Within r2SCAN, YTbSm2N4 (space group P2/m, No. 10) (remark: 4f levels left out) is found to have a calculated electronic band gap of 0.29 eV.
MnCa7N6 (space group Pbcn, No. 60) was studied in HSE06, where its calculated electronic band gap equals 1.37 eV.
Within HSE06, Au2BaSe2 (space group I41/amd, No. 141) is found to have a calculated electronic band gap of 2.23 eV.
Within r2SCAN, RhFeTa2 (space group P4/mmm, No. 123) is found to have a calculated electronic band gap of 0.00 eV.
Within r2SCAN, BaSmCuO5B (space group P4bm, No. 100) (remark: 4f levels left out) is found to have a calculated electronic band gap of 0.56 eV.
CsAgN2O6 (space group C2/m, No. 12) was studied in HSE06, where its calculated electronic band gap equals 4.50 eV.
Ag2AsSe2S (space group Cmc21, No. 36) was studied in HSE06, where its calculated electronic band gap equals 0.00 eV.
TaTe2Cl2 (space group C2/m, No. 12) was studied in r2SCAN+rVV10, where its calculated electronic band gap equals 0.13 eV.
Within r2SCAN, La2YAlO (space group P4/mmm) is found to have a calculated electronic band gap of 0.00 eV.
TcCs2H9 (space group P-62m, No. 189) was studied in HSE06, where its calculated electronic band gap equals 5.75 eV.
Mn5S6 (space group C2/m, No. 12) was studied in HSE06, where its calculated electronic band gap equals 0.00 eV.
Within HSE06, NpY4N5 (space group I4/m, No. 87) is found to have a calculated electronic band gap of 0.00 eV.
Cs2CrN5O15 (space group P3221, No. 154) was studied in HSE06, where its calculated electronic band gap equals 4.75 eV.
Within HSE06, TaZr2ScC4 (space group P2/m, No. 10) is found to have a calculated electronic band gap of 0.00 eV.
Within r2SCAN+rVV10, Bi2Sc3Sb (space group Immm, No. 71) is found to have a calculated electronic band gap of 0.00 eV.
Within r2SCAN, Pd6TaSb (space group P4/mmm, No. 123) is found to have a calculated electronic band gap of 0.00 eV.
Within r2SCAN+rVV10, Ba3SbP (space group Cmmm) is found to have a calculated electronic band gap of 0.08 eV.
Within HSE06, TaBaKS4 (space group P21/m, No. 11) is found to have a calculated electronic band gap of 3.47 eV.
Within r2SCAN+U, CoZnF5 (space group C2/c, No. 15) is found to have a calculated electronic band gap of 2.17 eV.
SrMnTiP3O12 (space group Cc, No. 9) was studied in HSE06, where its calculated electronic band gap equals 2.77 eV.
Within HSE06, NaCmTe2 (space group R-3m, No. 166) is found to have a calculated electronic band gap of 1.85 eV.
aluminium cyclohexaphosphate (AlP3O9) was studied in HSE06, where its calculated electronic band gap equals 7.93 eV.
Within HSE06, C17H13NO (space group P-1, No. 2) is found to have a calculated electronic band gap of 2.92 eV.
Cr2GeVTe6 (space group R3, No. 146) was studied in HSE06, where its calculated electronic band gap equals 0.00 eV.
MgMn2(PO4)2F2 (space group P1) was studied in r2SCAN+U, where its calculated electronic band gap equals 1.57 eV.
Within HSE06, CeYPdSe3 (space group Cmcm) is found to have a calculated electronic band gap of 1.07 eV.
Sr3SiP4 (space group Pnma, No. 62) was studied in HSE06, where its calculated electronic band gap equals 1.95 eV.
Within r2SCAN, SnPd6Y (space group P4/mmm, No. 123) is found to have a calculated electronic band gap of 0.00 eV.
UBi2Cs3Te6 (space group C2/m, No. 12) was studied in HSE06, where its calculated electronic band gap equals 1.47 eV.
Cu2O7Se2 (space group Pba2, No. 32) was studied in r2SCAN+rVV10, where its calculated electronic band gap equals 0.64 eV.
Within r2SCAN, Sn2In3Ag (space group Cmmm, No. 65) is found to have a calculated electronic band gap of 0.00 eV.
Within HSE06, PbNa3F7 (space group Cm, No. 8) is found to have a calculated electronic band gap of 5.01 eV.